Simulation summary

Q: What does harmonic transition-state theory on r2SCAN+rVV10//rev-vdW-DF2 give for the reaction Ni(iPr-amd)2* + H* → Ni(iPr-amd)* + HiPr-amd* on Ni/Si-terminated NiSi(010) (axes b < a < c) (HiPr-amd: N,N'-diisopropylacetamidine, iPr-amd: N,N'-diisopropylacetamidinate) (remark: the same calculation in rev-vdW-DF2 missed its lab check on barriers; the barrier may be far too high, as the path may not begin at the reactant's lowest pose; only an estimate, as no saddle converged)?
A: The log10(k$_{rev}$/s⁻¹) at 300 °C, per site at unit coverages is -19.5.

Q: What does harmonic transition-state theory on rev-vdW-DF2 give for dissociation of adsorbed Si$_{3}$H$_{8}$ into SiH$_{3}$SiHSiH$_{3}$* and H* on Si-terminated TaSi$_{2}$(10$\bar{1}$2) bearing 7.9 CH$_{3}$ per nm² (1.53 nm² surface supercell) (remark: this method missed its lab check on clean surfaces' barriers; the surface itself rearranges; the layer rearranges into a higher form than its reference, and a lower one may exist; an adsorbed state may be short-lived; the layer has a lower arrangement that the search missed; the saddle has no imaginary mode on a rigid slab; counts from the reactant's rearranged layer; the top may be too high, as its layer is in a higher form than the reactant's; the saddle is mainly another motion than the bond's breaking; further bonds break past the saddle)?
A: The log10(k$_{rev}$/s⁻¹) at 300 °C, per site at unit coverages is -5.5.

Task: estimate the harmonic transition-state theory on rev-vdW-DF2 result for the reaction SiI3* → SiI2* + I* on Co/Si-terminated CoSi2(110) (remark: this method missed its lab check on barriers; an adsorbate has partly split; no saddle, as the path falls straight to the products).
Answer: log10(k$_{rev}$/s⁻¹) at 300 °C, per site at unit coverages 8.3

Task: estimate the harmonic transition-state theory on RPBE//rev-vdW-DF2 result for Si$_{3}$H$_{8}$* scission to SiH$_{3}$SiHSiH$_{3}$* + H* over Ni-terminated δ-phase Ni$_{2}$Si (100) (lattice axes b < a < c) carrying 2.9 preadsorbed PF$_{3}$ per nm² (1.05 nm² surface supercell) (remark: the layer rearranges into a higher form than its reference, and a lower one may exist; an adsorbate has partly split).
Answer: log10(k$_{rev}$/s⁻¹) at 300 °C, per site at unit coverages 9.9

Task: estimate the harmonic transition-state theory on RPBE//rev-vdW-DF2 result for the surface step SiH$_{3}$CH$_{3}$* → CH$_{3}$* + SiH$_{3}$* on CoSi(100), cobalt/silicon-terminated, precovered by 0.6 iPr-dad per nm² (1.56 nm² cell, iPr-dad: 1,4-diisopropyl-1,4-diazabutadiene) (remark: the barrier may be too high, as the path starts above the reactants' lowest state).
Answer: log10(k$_{rev}$/s⁻¹) at 300 °C, per site at unit coverages 2.7 and log10 γ (reaction probability per gas-phase collision with the surface, no blocking by the layer, 300 °C) -10.9

Task: estimate the harmonic transition-state theory on rev-vdW-DF2 result for the reaction O2* → 2 O* on Ru(10-15) precovered with 2.4 Me-amd per nm² (1.69 nm² cell, Me-amd: N,N'-dimethylacetamidinate) (remark: this method missed its lab check on clean surfaces' barriers).
Answer: log10(k$_{rev}$/s⁻¹) at 300 °C, per site at unit coverages -17.1

Q: What does harmonic transition-state theory on r2SCAN+rVV10//rev-vdW-DF2 give for Ir(CH$_{2}$CCH$_{2}$)(CO)$_{3}$* → Ir(CO)$_{3}$* + CH$_{2}$CCH$_{2}$* on CH$_{3}$C/Ir(111) (CH$_{3}$C precoverage = 6.2 nm⁻²) (1.61 nm² surface supercell) (remark: the same calculation in rev-vdW-DF2 missed its lab check on clean surfaces' barriers)?
A: The log10(k$_{rev}$/s⁻¹) at 300 °C, per site at unit coverages is 3.6.

Task: estimate the harmonic transition-state theory on RPBE//rev-vdW-DF2 result for the reaction Hf(N(CH3)2)3(Cp)* → Hf(cyclo[CCHCHCHCH])(N(CH3)2)3* + H* on Si-terminated HfSi(210) (axes b < c < a) (remark: an adsorbate's ring lies on the surface, and has nearly left its metal).
Answer: log10(k$_{rev}$/s⁻¹) at 300 °C, per site at unit coverages 0.6

Q: What does harmonic transition-state theory on optB88-vdW//rev-vdW-DF2 give for the reaction CH3CHCH2* → CH2CHCH2* + H* on Al/Rh-terminated RhAl(110) precovered with 5.9 Al(CH3) per nm² (1.01 nm² cell) (remark: the same calculation in rev-vdW-DF2 missed its lab check on clean surfaces' barriers; the surface itself rearranges; an adsorbed state may be short-lived; the layer rearranges into a higher form than its reference, and a lower one may exist)?
A: The log10(k$_{rev}$/s⁻¹) at 300 °C, per site at unit coverages is 0.0.

Task: estimate the harmonic transition-state theory on RPBE//rev-vdW-DF2 result for SiH$_{3}$Cl(ads) → SiH$_{2}$Cl(ads) + H(ads) on WSi$_{2}$(112) (tetragonal, Si termination, W precoverage 18.5 nm⁻²) (1.24 nm² surface supercell) (remark: an adsorbed state may be short-lived; the surface itself rearranges; the layer rearranges into a higher form than its reference, and a lower one may exist; the layer is metastable; only an estimate, as no saddle converged; may be too fast, as any rise to the separated fragments isn't counted; a reactant or product has no intact minimum).
Answer: log10(k$_{rev}$/s⁻¹) at 300 °C, per site at unit coverages 1.8

Task: estimate the harmonic transition-state theory on RPBE//rev-vdW-DF2 result for dissociation of adsorbed SiH$_{3}$Cl into SiH$_{2}$Cl* and H* on Si-terminated Mo$_{3}$Si(110) bearing 3.7 N(CH$_{3}$)$_{2}$ per nm² (1.35 nm² surface supercell) (remark: the layer rearranges into a higher form than its reference, and a lower one may exist; the search may have missed a lower arrangement of the layer).
Answer: log10(k$_{rev}$/s⁻¹) at 300 °C, per site at unit coverages 10.4 and log10 γ (reaction probability per gas-phase collision with the surface, no blocking by the layer, 300 °C) -5.6

Task: estimate the harmonic transition-state theory on optB88-vdW//rev-vdW-DF2 result for the reaction Ti(CH3)2Cp2* + H* → Ti(CH3)Cp2* + CH4* on Si/Ti-terminated Ti5Si3(0001) (remark: the same calculation in rev-vdW-DF2 missed its lab check on barriers; the program warned about an electronic state; an adsorbate's ring lies on the surface, and has nearly left its metal).
Answer: log10(k$_{rev}$/s⁻¹) at 300 °C, per site at unit coverages -16.9

Q: What does harmonic transition-state theory on r2SCAN+rVV10//rev-vdW-DF2 give for the reaction ZnI* → Zn* + I* on Cu(111) (remark: the same calculation in rev-vdW-DF2 missed its lab check on barriers; no saddle was found on the path)?
A: The log10(k$_{rev}$/s⁻¹) at 300 °C, per site at unit coverages is 12.0.

Task: estimate the harmonic transition-state theory on optB88-vdW//rev-vdW-DF2 result for the reaction Al(C2H5)2(Cp)* → Al(C2H5)2* + (Cp)* on Al-terminated NiAl(100) (remark: the same calculation in rev-vdW-DF2 missed its lab check on barriers; no saddle was found on the path).
Answer: log10(k$_{rev}$/s⁻¹) at 300 °C, per site at unit coverages 6.4 and log10 of the reactive uptake coefficient per gas-surface collision at T = 300 °C 0.0

Q: What does harmonic transition-state theory on r2SCAN+rVV10//rev-vdW-DF2 give for the reaction H2* → 2 H* on Mo(110) precovered with 2.3 (EtCp) per nm² (1.75 nm² cell) (remark: the same calculation in rev-vdW-DF2 missed its lab check on clean surfaces' barriers; the saddle has no imaginary mode on a rigid slab; the saddle is mainly another motion than the bond's breaking)?
A: The log10(k$_{rev}$/s⁻¹) at 300 °C, per site at unit coverages is 0.1 and the log10 γ (reaction probability per gas-phase collision with the surface, no blocking by the layer, 300 °C) is -0.2.

Q: What does harmonic transition-state theory on RPBE//rev-vdW-DF2 give for dissociation of adsorbed SiH$_{2}$Cl$_{2}$ into SiH$_{2}$Cl* and Cl* on Si-terminated NiSi$_{2}$(111) bearing 1.7 PF$_{3}$ per nm² (1.15 nm² surface supercell) (remark: an adsorbed state may be short-lived; only an estimate, as no saddle converged)?
A: The log10(k$_{rev}$/s⁻¹) at 300 °C, per site at unit coverages is -2.6.

Q: What does harmonic transition-state theory on RPBE//rev-vdW-DF2 give for the reaction ScBr3* + Si* → ScBr2* + SiBr* on Sc/Si-terminated ScSi(010) (axes c < a < b) (remark: an adsorbate has partly split)?
A: The log10(k$_{rev}$/s⁻¹) at 300 °C, per site at unit coverages is 10.2.

Task: estimate the harmonic transition-state theory on rev-vdW-DF2 result for the cleavage of adsorbed Si$_{3}$H$_{8}$ to adsorbed SiH$_{3}$SiH$_{2}$SiH$_{2}$ plus adsorbed H on Ru/Si-terminated CsCl-type RuSi(110) precovered to 3.1 PF$_{3}$ per nm² (0.97 nm² surface supercell) (remark: this method missed its lab check on clean surfaces' barriers; an adsorbate has partly split).
Answer: log10(k$_{rev}$/s⁻¹) at 300 °C, per site at unit coverages 10.1

Task: estimate the harmonic transition-state theory on rev-vdW-DF2 result for the bimolecular surface reaction of Zn(C$_{2}$H$_{5}$)$_{2}$ and WO$_{2}$Cl$_{2}$ adsorbates to Zn(C$_{2}$H$_{5}$)$_{2}$Cl and WO$_{2}$Cl adsorbates on the (110) face of tungsten (remark: this method missed its lab check on barriers; a bond is so stretched that an adsorbate may be little more than its pieces; the path's real top is probably higher; only an estimate, as no saddle converged).
Answer: log10(k$_{rev}$/s⁻¹) at 300 °C, per site at unit coverages 7.0

Task: estimate the harmonic transition-state theory on r2SCAN+rVV10//rev-vdW-DF2 result for the reaction Rh(EtCp)(CO)2* + O* → Rh(CO)2* + cyclo[C(CH2CH3)(O)CHCHCHCH]* on Rh(111) (remark: the same calculation in rev-vdW-DF2 missed its lab check on barriers; a ligand is bound by another atom than usual; the saddle is only one stage's, and another may be higher; DFT didn't follow the whole path; the slab's lower magnetic state isn't used).
Answer: log10(k$_{rev}$/s⁻¹) at 300 °C, per site at unit coverages 0.1

Q: What does harmonic transition-state theory on RPBE//rev-vdW-DF2 give for the surface step SiH$_{3}$CH$_{3}$* → CH$_{3}$* + SiH$_{3}$* on Si-terminated tetragonal MoSi$_{2}$(112) with a preadsorbed F coverage of 16.9 nm⁻² (1.24 nm² surface supercell) (remark: the surface itself rearranges; the layer rearranges into a higher form than its reference, and a lower one may exist; the layer has a lower arrangement that the search missed; may include a further rebuilding of the surface)?
A: The log10(k$_{rev}$/s⁻¹) at 300 °C, per site at unit coverages is -8.8.

Task: estimate the harmonic transition-state theory on r2SCAN+rVV10//rev-vdW-DF2 result for the reaction SiH2Cl2* → SiH2Cl* + Cl* on Si-terminated C54-TiSi2(111) precovered with 4.4 CH3CH(CH3)O per nm² (1.36 nm² cell) (remark: the same calculation in rev-vdW-DF2 missed its lab check on clean surfaces' barriers; the surface itself rearranges; the layer rearranges into a higher form than its reference, and a lower one may exist; the layer has a lower arrangement that the search missed; counts from the reactant's rearranged layer; the top may be too high, as its layer is in a higher form than the reactant's; the search may have missed a lower arrangement of the layer; getting through the layer probably has a higher barrier).
Answer: log10(k$_{rev}$/s⁻¹) at 300 °C, per site at unit coverages 6.0

Q: What does harmonic transition-state theory on RPBE//rev-vdW-DF2 give for the reaction HfCp2(NH)* → HfCp2* + NH* on Hf/N-terminated HfN(100) (remark: the barrier may be far too high, as the path may not begin at the reactant's lowest pose)?
A: The log10(k$_{rev}$/s⁻¹) at 300 °C, per site at unit coverages is 5.6.

Q: What does harmonic transition-state theory on optB88-vdW//rev-vdW-DF2 give for the reaction Ni(CH2CHCH2)(Cp)* → Ni(cyclo[CCHCHCHCH])(CH2CHCH2)* + H* on Al-terminated Ni2Al3(10-11) (remark: the same calculation in rev-vdW-DF2 missed its lab check on barriers; an adsorbate's ring lies on the surface, and has nearly left its metal; the path may rise further; only an estimate, as no saddle converged)?
A: The log10(k$_{rev}$/s⁻¹) at 300 °C, per site at unit coverages is -11.6.